Relaxed structures from a DFT study of the reaction O-H* + O-Cu(hfac)* → (O)2Cu* + Hhfac (later ligand exchange; following O-H* + Cu(hfac)2 → O-Cu(hfac)* + Hhfac; the grafted Cu is bonded to one O and one OH of the surface) on amorphous SiO2 with 4.1 OH per nm²

They can include metastable forms and reference structures, such as a clean host or a free molecule. Learned potentials proposed many of the starting structures, and made any amorphous part.

A slab (C5CuF6H12O62Si29, net moment 1 μB), relaxed in r2SCAN+rVV10 with the first 34 atoms held:
115
Lattice="12.0481 0 0 -0.1842 12.0409 0 0 0 27.5" pbc="T T F"
H 6.495 8.504 6
H 1.397 2.37 6.221
H 5.891 4.253 6.189
H 11.44 11.547 6.235
O 0.269 11.591 6.618
O 0.771 2.226 6.933
O 8.161 3.645 7.092
H 10.633 4.226 7.212
Si 6.606 3.958 7.436
Si 6.571 8.685 7.449
Si 0.771 0.764 7.654
O 7.192 10.182 7.743
H 2.94 4.14 7.884
Si 9.444 3.98 8.027
O 5.941 2.668 8.148
O 7.549 7.546 8.092
O 5.076 8.57 8.086
O 2.237 0.405 8.21
O 6.488 5.182 8.481
O 9.145 0.083 8.704
O 11.695 0.874 8.784
O 9.067 5.368 8.81
O 3.884 10.753 8.875
O 9.703 2.679 8.951
Si 7.654 6.183 8.968
Si 7.948 10.878 9
Si 3.326 0.06 9.347
Si 10.2 1.178 9.301
Si 4.285 9.267 9.312
O 8.806 9.659 9.647
O 2.968 8.441 9.835
O 6.863 11.426 10.101
O 5.329 9.28 10.562
O 2.308 11.819 10.685
Si 3.01 4.289 9.329
O 2.998 5.886 9.463
O 4.471 1.166 9.661
Si 5.364 2.518 9.668
O 4.382 3.749 9.986
O 1.806 3.572 10.149
O 7.333 6.425 10.537
Si 2.845 7.019 10.57
O 6.531 2.64 10.8
O 10.354 1.091 10.901
Si 9.195 9.49 11.218
O 1.401 6.792 11.276
O 10.682 10.006 11.5
O 11.74 3.256 11.566
O 4.131 7.027 11.575
Si 1.307 3.292 11.667
O 9.012 7.977 11.722
Si 7.104 11.503 11.709
O 9.053 3.189 11.761
Si 10.451 2.354 11.919
Si 4.963 8.396 11.907
O 7.972 0.875 12.004
Si 7.617 2.445 11.993
Si 7.673 7.094 11.961
Si 2.008 0.273 12.141
O 8.169 10.368 12.104
O 1.967 1.906 12.227
O 0.324 11.793 12.351
O 6.407 7.984 12.489
O 1.705 4.562 12.629
Si 1.162 6.1 12.728
O 5.862 11.369 12.743
Si 11.444 10.57 12.807
O 3.986 9.242 12.871
O 7.981 6.073 13.165
O 11.692 6.101 13.317
O 0.26 9.311 13.338
O 2.732 11.583 13.271
O 10.693 1.815 13.414
O 7.145 2.766 13.504
O 1.943 7.129 13.729
O 10.415 11.204 13.904
Si 3.353 10.251 13.969
Si 1.139 8.416 14.368
Si 5.912 11.356 14.398
Si 10.293 0.666 14.478
O 8.709 0.841 14.751
Si 8.164 6.392 14.756
H 7.997 10.726 14.833
Si 7.426 1.874 14.861
Si 11.279 6.399 14.888
O 2.285 9.433 14.893
O 7.109 10.357 14.907
O 4.546 10.711 14.938
O 6.203 0.808 14.975
O 9.718 6.726 15.012
H 7.197 8.644 15.035
O 7.252 7.688 15.265
O 0.083 7.718 15.386
F 2.138 3.77 15.55
H 0.306 4.575 15.648
O 7.437 5.326 15.69
O 11.168 0.805 15.828
O 11.572 5.108 15.814
H 7.511 3.792 16.003
O 7.599 2.805 16.132
Cu 5.962 6.438 16.16
H 10.936 1.503 16.444
O 4.749 4.999 16.391
C 2.74 3.86 16.772
C 3.573 5.152 16.813
F 3.484 2.782 16.933
O 4.819 7.758 16.861
C 2.962 6.318 17.265
C 3.657 7.528 17.292
H 1.949 6.282 17.635
F 3.493 9.879 17.618
F 1.761 3.855 17.685
F 1.664 8.731 17.801
C 2.987 8.718 18.004
F 3.196 8.587 19.329

A slab (C5CuF6H12O62Si29, net moment 1 μB), relaxed in r2SCAN+rVV10 with the first 34 atoms held:
115
Lattice="12.0481 0 0 -0.1842 12.0409 0 0 0 27.5" pbc="T T F"
H 6.495 8.504 6
H 1.397 2.37 6.221
H 5.891 4.253 6.189
H 11.44 11.547 6.235
O 0.269 11.591 6.618
O 0.771 2.226 6.933
O 8.161 3.645 7.092
H 10.633 4.226 7.212
Si 6.606 3.958 7.436
Si 6.571 8.685 7.449
Si 0.771 0.764 7.654
O 7.192 10.182 7.743
H 2.94 4.14 7.884
Si 9.444 3.98 8.027
O 5.941 2.668 8.148
O 7.549 7.546 8.092
O 5.076 8.57 8.086
O 2.237 0.405 8.21
O 6.488 5.182 8.481
O 9.145 0.083 8.704
O 11.695 0.874 8.784
O 9.067 5.368 8.81
O 3.884 10.753 8.875
O 9.703 2.679 8.951
Si 7.654 6.183 8.968
Si 7.948 10.878 9
Si 3.326 0.06 9.347
Si 10.2 1.178 9.301
Si 4.285 9.267 9.312
O 8.806 9.659 9.647
O 2.968 8.441 9.835
O 6.863 11.426 10.101
O 5.329 9.28 10.562
O 2.308 11.819 10.685
Si 3.009 4.289 9.329
O 2.997 5.886 9.463
O 4.47 1.166 9.661
Si 5.364 2.518 9.668
O 4.382 3.75 9.986
O 1.806 3.572 10.149
O 7.332 6.425 10.537
Si 2.845 7.019 10.571
O 6.53 2.64 10.8
O 10.354 1.091 10.901
Si 9.195 9.49 11.218
O 1.401 6.792 11.277
O 10.682 10.005 11.502
O 11.739 3.256 11.566
O 4.131 7.026 11.575
Si 1.307 3.292 11.668
O 9.011 7.976 11.722
Si 7.104 11.503 11.709
O 9.052 3.189 11.761
Si 10.45 2.354 11.918
Si 4.963 8.396 11.907
O 7.972 0.875 12.005
Si 7.617 2.446 11.993
Si 7.672 7.094 11.961
Si 2.007 0.272 12.141
O 8.169 10.368 12.104
O 1.966 1.906 12.227
O 0.324 11.793 12.351
O 6.406 7.985 12.489
O 1.704 4.562 12.629
Si 1.161 6.1 12.728
O 5.861 11.369 12.742
Si 11.443 10.57 12.809
O 3.986 9.242 12.87
O 7.979 6.073 13.166
O 11.692 6.101 13.317
O 0.259 9.312 13.343
O 2.731 11.582 13.271
O 10.693 1.817 13.414
O 7.145 2.767 13.504
O 1.942 7.129 13.731
O 10.415 11.206 13.905
Si 3.352 10.251 13.969
Si 1.139 8.415 14.37
Si 5.912 11.357 14.397
Si 10.293 0.669 14.479
O 8.71 0.843 14.753
Si 8.161 6.393 14.757
H 7.997 10.734 14.842
Si 7.426 1.875 14.861
Si 11.277 6.398 14.889
O 2.286 9.432 14.894
O 7.11 10.36 14.907
O 4.546 10.712 14.936
O 6.203 0.809 14.973
O 9.716 6.724 15.012
H 7.2 8.648 15.034
O 7.254 7.692 15.265
O 0.083 7.717 15.387
F 2.142 3.78 15.57
H 0.312 4.583 15.658
O 7.432 5.33 15.692
O 11.169 0.808 15.828
O 11.569 5.106 15.813
H 7.507 3.793 16.005
O 7.597 2.806 16.132
Cu 5.963 6.447 16.167
H 10.943 1.511 16.44
O 4.748 5.01 16.408
C 2.736 3.877 16.796
C 3.572 5.168 16.831
O 4.821 7.772 16.862
F 3.476 2.799 16.971
C 2.964 6.337 17.276
C 3.659 7.547 17.294
H 1.95 6.306 17.647
F 3.505 9.9 17.615
F 1.751 3.882 17.702
F 1.666 8.762 17.776
C 2.988 8.742 17.996
F 3.178 8.612 19.324

A slab (C5CuF6H12O62Si29, net moment 1 μB), relaxed in r2SCAN+rVV10 with the first 34 atoms held:
115
Lattice="12.0481 0 0 -0.1842 12.0409 0 0 0 27.5" pbc="T T F"
H 6.495 8.504 6
H 1.397 2.37 6.221
H 5.891 4.253 6.189
H 11.44 11.547 6.235
O 0.269 11.591 6.618
O 0.771 2.226 6.933
O 8.161 3.645 7.092
H 10.633 4.226 7.212
Si 6.606 3.958 7.436
Si 6.571 8.685 7.449
Si 0.771 0.764 7.654
O 7.192 10.182 7.743
H 2.94 4.14 7.884
Si 9.444 3.98 8.027
O 5.941 2.668 8.148
O 7.549 7.546 8.092
O 5.076 8.57 8.086
O 2.237 0.405 8.21
O 6.488 5.182 8.481
O 9.145 0.083 8.704
O 11.695 0.874 8.784
O 9.067 5.368 8.81
O 3.884 10.753 8.875
O 9.703 2.679 8.951
Si 7.654 6.183 8.968
Si 7.948 10.878 9
Si 3.326 0.06 9.347
Si 10.2 1.178 9.301
Si 4.285 9.267 9.312
O 8.806 9.659 9.647
O 2.968 8.441 9.835
O 6.863 11.426 10.101
O 5.329 9.28 10.562
O 2.308 11.819 10.685
Si 3 4.288 9.331
O 2.987 5.885 9.46
O 4.475 1.167 9.666
Si 5.367 2.523 9.679
O 4.374 3.75 9.984
O 1.795 3.573 10.155
O 7.315 6.44 10.527
Si 2.848 7.018 10.571
O 6.509 2.672 10.85
O 10.33 1.076 10.902
Si 9.214 9.492 11.211
O 1.41 6.784 11.289
O 10.713 9.978 11.472
O 11.729 3.227 11.583
O 4.141 7.021 11.565
Si 1.297 3.281 11.673
O 9.005 7.982 11.719
Si 7.101 11.484 11.71
O 9.048 3.168 11.805
Si 10.444 2.32 11.941
Si 7.65 7.121 11.943
Si 4.95 8.403 11.908
O 7.908 0.877 12.027
Si 7.6 2.449 12.043
Si 2.021 0.267 12.146
O 8.217 10.398 12.099
O 1.966 1.899 12.23
O 0.346 11.762 12.346
O 6.403 8.019 12.485
O 1.692 4.546 12.641
Si 1.171 6.091 12.739
O 5.866 11.275 12.736
O 3.938 9.236 12.843
Si 11.484 10.519 12.784
O 7.939 6.076 13.132
O 11.698 6.103 13.327
O 0.295 9.247 13.285
O 2.754 11.597 13.28
O 10.7 1.751 13.423
O 7.204 2.757 13.601
O 1.963 7.101 13.747
O 10.478 11.13 13.907
Si 3.345 10.243 13.966
Si 1.165 8.399 14.363
Si 5.925 11.265 14.392
Si 10.309 0.582 14.477
O 8.71 0.684 14.67
Si 8.159 6.451 14.706
H 7.418 4.356 14.846
H 8.002 10.627 14.802
O 6.195 0.732 14.932
Si 7.467 1.735 14.912
Si 11.242 6.459 14.87
O 9.698 6.871 14.933
O 2.267 9.45 14.891
O 7.112 10.273 14.914
O 4.552 10.645 14.94
H 7.171 8.48 15.152
O 7.159 7.522 15.325
O 7.837 5.009 15.436
O 0.104 7.72 15.391
H 0.177 4.662 15.81
O 11.398 5.148 15.823
O 11.117 0.778 15.853
O 7.649 2.552 16.234
H 10.723 1.294 16.567
Cu 8.672 3.936 16.878
O 9.922 2.826 17.847
O 9.157 5.53 17.756
F 10.692 7.804 18.1
F 11.935 1.281 18.585
C 10.038 5.618 18.649
C 10.679 3.28 18.754
C 10.261 7.06 19.126
C 10.8 4.591 19.198
C 11.519 2.201 19.458
F 9.116 7.583 19.573
H 11.513 4.819 19.973
F 0.545 2.714 20.068
F 11.167 7.14 20.108
F 10.77 1.588 20.386

A slab (C5CuF6H12O62Si29, net moment 1 μB), relaxed in r2SCAN+rVV10 with the first 34 atoms held:
115
Lattice="12.0481 0 0 -0.1842 12.0409 0 0 0 27.5" pbc="T T F"
H 6.495 8.504 6
H 1.397 2.37 6.221
H 5.891 4.253 6.189
H 11.44 11.547 6.236
O 0.269 11.59 6.618
O 0.771 2.226 6.933
O 8.161 3.645 7.092
H 10.634 4.226 7.212
Si 6.606 3.958 7.436
Si 6.571 8.685 7.449
Si 0.771 0.764 7.654
O 7.192 10.182 7.744
H 2.94 4.14 7.884
Si 9.444 3.98 8.027
O 5.941 2.668 8.148
O 7.549 7.546 8.092
O 5.076 8.57 8.086
O 2.237 0.405 8.21
O 6.488 5.182 8.481
O 9.145 0.083 8.704
O 11.695 0.874 8.784
O 9.067 5.368 8.81
O 3.884 10.753 8.875
O 9.703 2.679 8.951
Si 7.654 6.183 8.968
Si 7.948 10.878 9
Si 3.326 0.06 9.346
Si 10.2 1.178 9.301
Si 4.285 9.267 9.312
O 8.806 9.659 9.647
O 2.968 8.441 9.835
O 6.863 11.426 10.101
O 5.329 9.28 10.562
O 2.308 11.819 10.685
Si 2.998 4.288 9.33
O 2.989 5.884 9.46
O 4.476 1.167 9.666
Si 5.367 2.524 9.679
O 4.371 3.749 9.985
O 1.792 3.574 10.155
O 7.314 6.441 10.526
Si 2.851 7.018 10.57
O 10.33 1.075 10.902
O 6.508 2.678 10.851
Si 9.214 9.492 11.21
O 1.412 6.784 11.287
O 10.715 9.974 11.469
O 11.729 3.224 11.587
O 4.142 7.021 11.566
Si 1.297 3.28 11.673
O 9.004 7.982 11.72
Si 7.102 11.484 11.711
O 9.05 3.167 11.809
Si 10.444 2.316 11.945
Si 7.648 7.122 11.941
Si 4.95 8.404 11.908
O 7.908 0.879 12.018
Si 7.601 2.45 12.042
Si 2.019 0.267 12.145
O 8.22 10.399 12.099
O 1.968 1.899 12.23
O 0.344 11.764 12.338
O 6.403 8.022 12.485
O 1.69 4.545 12.642
Si 1.17 6.091 12.736
O 5.871 11.278 12.743
O 3.938 9.237 12.845
Si 11.49 10.515 12.777
O 7.932 6.073 13.128
O 11.692 6.108 13.313
O 0.308 9.244 13.271
O 2.748 11.595 13.281
O 10.7 1.743 13.426
O 7.206 2.752 13.603
O 1.96 7.094 13.75
O 10.49 11.117 13.909
Si 3.342 10.242 13.967
Si 1.163 8.396 14.36
Si 5.924 11.266 14.399
Si 10.309 0.566 14.473
O 8.706 0.659 14.643
Si 8.146 6.447 14.703
H 7.398 4.354 14.834
H 7.994 10.63 14.842
O 6.199 0.732 14.946
Si 7.48 1.724 14.906
Si 11.238 6.455 14.857
O 9.69 6.848 14.934
O 2.265 9.445 14.893
O 7.104 10.269 14.928
O 4.546 10.651 14.941
H 7.167 8.484 15.147
O 7.156 7.526 15.322
O 7.8 5.009 15.432
O 0.09 7.723 15.379
H 0.189 4.653 15.782
O 11.41 5.142 15.803
O 11.087 0.76 15.866
O 7.702 2.534 16.228
H 10.706 1.36 16.523
Cu 8.702 3.945 16.842
O 10.097 2.893 17.667
O 9.133 5.531 17.762
F 0.934 2.458 17.869
F 10.514 7.899 18.103
C 10.923 3.38 18.494
C 10.068 5.647 18.596
C 0.017 2.419 18.856
F 11.628 1.167 18.965
C 10.953 4.662 19.026
C 10.222 7.083 19.122
H 11.717 4.916 19.742
F 9.08 7.497 19.679
F 0.627 2.756 19.997
F 11.194 7.19 20.035
